Calculated properties

We ran r2SCAN+rVV10 on rev-vdW-DF2 geometries on an ordered monolayer of the phosphonic acid C6H6F9O3P (R-PO(OH)2 → RPO3H* + ½ H2, R = 1H,1H,2H,2H-perfluorohexyl) on unmodified copper (111) (remark: this kind of calculation missed its lab check) and found that its molecular areal density of lowest energy per molecule (candidates 2.6, 3.04 and 3.64) is 3.64 molecules/nm².
When an ordered monolayer of the silanetriol C6H8O3Si (O-H* + R-Si(OH)3 → O-Si(OH)2R* + H2O, R = phenyl) on (101) face of α-cristobalite (SiO₂) bearing 4.9 single silanol groups per square nanometre is calculated with r2SCAN+rVV10 on rev-vdW-DF2 geometries (remark: this kind of calculation missed its lab check; the silanes aren't cross-linked; at one density or more, includes a rearrangement of the surface), the more stable of the coverages 2.45 and 4.9 by energy per molecule is 2.45 molecules/nm².
We ran optB88-vdW on rev-vdW-DF2 geometries on an ordered monolayer of the carboxylic acid C13H26O2 (R-COOH → RCOO* + ½ H2, R = dodecyl) on bare Ru(0001) (remark: this kind of calculation missed its lab check) and found that its molecular areal density of lowest energy per molecule (candidates 3.97, 4.54 and 5.29) is 4.54 molecules/nm².
We ran optB88-vdW on rev-vdW-DF2 geometries on an ordered monolayer of the sulfonic acid C12H26O3S (R-SO3H → RSO3* + H*, R = dodecyl, H* on a surface anion) on HfO₂(001) (monoclinic, clean surface) (remark: this kind of calculation missed its lab check; at one density or more, includes a rearrangement of the surface) and found that its more stable of the coverages 2.53 and 3.79 by energy per molecule is 2.53 molecules/nm².
When an ordered monolayer of the thiol C12H10S (R-SH → RS* + H*, R = biphenyl-4-yl, H* on a surface anion) on ZrO₂(-111) (monoclinic, clean surface) is calculated with rev-vdW-DF2 (remark: this kind of calculation missed its lab check; at one density or more, protons moved, so the layer isn't quite the equation's product), the more stable of the coverages 2.25 and 4.51 by energy per molecule is 2.25 molecules/nm².
When an ordered monolayer of the thiol C18H38S (R-SH → RS* + ½ H2, R = octadecyl) on unmodified iridium (111) is calculated with BEEF-vdW on rev-vdW-DF2 geometries (remark: this kind of calculation missed its lab check), the molecular areal density of lowest energy per molecule (candidates 3.93, 4.49 and 5.24) is 3.93 molecules/nm².
When an ordered monolayer of the carboxylic acid C12H24O3 (R-COOH → RCOO* + ½ H2, R = 11-hydroxyundecyl) on unmodified molybdenum (110) is calculated with optB88-vdW on rev-vdW-DF2 geometries (remark: this kind of calculation missed its lab check; at one density or more, a carboxylate has bent over, and binds through its carbon too), the molecular areal density of lowest energy per molecule (candidates 3.58, 4.09 and 4.77) is 3.58 molecules/nm².
We ran r2SCAN+rVV10 on rev-vdW-DF2 geometries on an ordered monolayer of the carboxylic acid C13H26O2 (R-COOH → RCOO* + H*, R = dodecyl, H* on a surface anion) on bare Cu2O(111) (remark: this kind of calculation missed its lab check; a non-stoichiometric surface may be more stable; at one density or more, not every molecule is bonded to the surface; at one density or more, protons moved, so the layer isn't quite the equation's product; at one density or more, includes a rearrangement of the surface) and found that its more stable of the coverages 3.23 and 4.84 by energy per molecule is 3.23 molecules/nm².
When an ordered monolayer of the alcohol C10H5F17O (R-OH → RO* + H*, R = 1H,1H,2H,2H-perfluorodecyl, H* on a surface anion) on WO₃(001) (monoclinic, clean surface) is calculated with r2SCAN+rVV10 on rev-vdW-DF2 geometries (remark: this kind of calculation missed its lab check; at one density or more, protons moved, so the layer isn't quite the equation's product), the more stable of the coverages 1.84 and 3.69 by energy per molecule is 1.84 molecules/nm².
We ran optB88-vdW on rev-vdW-DF2 geometries on an ordered monolayer of the phosphonic acid C18H39O3P (R-PO(OH)2 → RPO3H* + H*, R = octadecyl, H* on a surface anion) on bare wurtzite ZnO(10-10) (remark: this kind of calculation missed its lab check; at one density or more, a proton has passed between the heads, so the equation gives their average form; at one density or more, protons moved, so the layer isn't quite the equation's product) and found that its molecular areal density of lowest energy per molecule (candidates 2.39, 2.98 and 3.98) is 2.39 molecules/nm².
We ran r2SCAN+rVV10 on rev-vdW-DF2 geometries on an ordered monolayer of the phosphonic acid C10H6F17O3P (R-PO(OH)2 → RPO3H* + H*, R = 1H,1H,2H,2H-perfluorodecyl, H* on a surface anion) on bare anatase TiO2(101) (remark: this kind of calculation missed its lab check) and found that its molecular areal density of lowest energy per molecule (candidates 2.07, 2.58 and 3.45) is 2.58 molecules/nm².
We ran rev-vdW-DF2 on an ordered monolayer of the thiol C10H5F17S (R-SH → RS* + ½ H2, R = 1H,1H,2H,2H-perfluorodecyl) on unmodified gold (111) (remark: this kind of calculation missed its lab check; without the metal adatoms that real thiolates bind; without the herringbone reconstruction) and found that its molecular areal density of lowest energy per molecule (candidates 2.29, 2.75 and 3.43) is 2.29 molecules/nm².
When an ordered monolayer of the phosphonic acid C12H27O3P (R-PO(OH)2 → RPO3* + H2, R = dodecyl) on unmodified tungsten (110) is calculated with optB88-vdW on rev-vdW-DF2 geometries (remark: this kind of calculation missed its lab check), the molecular areal density of lowest energy per molecule (candidates 3.54, 4.04 and 4.72) is 4.72 molecules/nm².
We ran rev-vdW-DF2 on an ordered monolayer of the sulfonic acid C18H38O3S (R-SO3H → RSO3* + ½ H2, R = octadecyl) on unmodified cobalt (0001) (remark: this kind of calculation missed its lab check) and found that its molecular areal density of lowest energy per molecule (candidates 3.17, 3.81 and 4.76) is 4.76 molecules/nm².
When an ordered monolayer of the silanetriol C4H12O3Si (O-H* + R-Si(OH)3 → O-Si(OH)2R* + H2O, R = butyl) on α-Al₂O₃(0001) hydroxylated to 15.3 bridge-bonded OH per nm² is calculated with BEEF-vdW on rev-vdW-DF2 geometries (remark: this kind of calculation missed its lab check; the silanes aren't cross-linked), the more stable of the coverages 3.41 and 5.11 by energy per molecule is 3.41 molecules/nm².
When an ordered monolayer of the thiol C12H10S (R-SH → RS* + ½ H2, R = biphenyl-4-yl) on pristine TiN(100) is calculated with r2SCAN+rVV10 on rev-vdW-DF2 geometries (remark: this kind of calculation missed its lab check), the molecular areal density of lowest energy per molecule (candidates 3.2, 3.74 and 4.48) is 3.20 molecules/nm².
When an ordered monolayer of the phosphonic acid C6H7O3P (R-PO(OH)2 → RPO3H* + ½ H2, R = phenyl) on unmodified tantalum (110) is calculated with BEEF-vdW on rev-vdW-DF2 geometries (remark: this kind of calculation missed its lab check; at one density or more, a proton has passed between the heads, so the equation gives their average form), the molecular areal density of lowest energy per molecule (candidates 3.72, 4.35 and 5.21) is 4.35 molecules/nm².